Simulation summary

compound, symmetry, theory, colour CIELAB (L*), colour CIELAB (a*), colour CIELAB (b*), colour CIELAB (C*)
Sc7Al, Fm-3m, DFT (r2SCAN), 78, 1, 11, 12
LaPtAlSi₂, I4mm, DFT (r2SCAN), 79, 0.00, 4, 4
TaRhIr, P63/mmc, DFT (r2SCAN), 80, -3, 2, 4
Ti₂Rh₃Zn, P4/mmm, DFT (r2SCAN), 74, 1, -5, 5
Co₂TiIn, Fm-3m, DFT (r2SCAN), 76, 2, -4, 5
SrPdInGa, R3m, DFT (r2SCAN), 79, -8, 22, 23
Cu₃Au, P6₃/mmc, DFT (r2SCAN), 85, 0.00, 6, 6
YGa2Sn, P4/mmm, DFT (r2SCAN), 88, -2, 1, 2
MgTiAgAu, F-43m, DFT (r2SCAN), 74, -1, 6, 6
CrMn₃Co₄, I4/mmm, DFT (r2SCAN), 80, 6, 4, 7
Ba₂AuGa₄Al₃, P-4m2, DFT (r2SCAN), 81, -2, 1, 2
Ca₂Ir₂Sn, C2/c, DFT (r2SCAN), 73, -3, -1, 3
Sc4ZrN4, I4/m, DFT (r2SCAN), 61, 12, 15, 19
CuPtCl₅, C2/c, r2SCAN+U+rVV10, 59, -3, 5, 6
InTaS₂, P6₃/mmc, DFT (r2SCAN), 65, 7, 7, 10
V₂Co₃Si, P6₃/mmc, DFT (r2SCAN), 80, 0.00, -5, 5
Ni₆GeAs, P4/mmm, DFT (r2SCAN), 85, 1, 9, 9
WRh₃, Pmmn, DFT (r2SCAN), 84, -1, -3, 3
WMo3Te2Se2S4, P3m1, r2SCAN+rVV10, 71, -1, -3, 3
La6PSe3S2, C2/m, r2SCAN+rVV10, 44, 15, -11, 19
ZrNiAl2, Cmcm, DFT (r2SCAN), 77, 1, 6, 6
LaNiGe₂, Cmcm, DFT (r2SCAN), 74, -1, 4, 4
SrNi2Si2, Cmcm, DFT (r2SCAN), 75, -1, 10, 10
AcPd₂F₈, Immm, DFT (r2SCAN), 62, 20, 3, 21
BaSrPdCu, R3m, r2SCAN+rVV10, 71, 2, 4, 5
Ru4InSn6, I-42m, DFT (r2SCAN), 73, 0.00, -1, 1
ScHfCo₂, Fm-3m, DFT (r2SCAN), 73, -1, -5, 5
La₁₂Rh₆Sn, Im-3, DFT (r2SCAN), 77, 3, 2, 3
Ba₃CuAu₃, Imm2, DFT (r2SCAN), 75, -5, 8, 10
Sc₂HfAl₆, P6/mmm, DFT (r2SCAN), 75, 2, -3, 4
V3Rh2Ir3, Immm, DFT (r2SCAN), 86, 0.00, -1, 1
Ca₂Rh₃CuGe₄, P-4m2, DFT (r2SCAN), 80, 6, 12, 14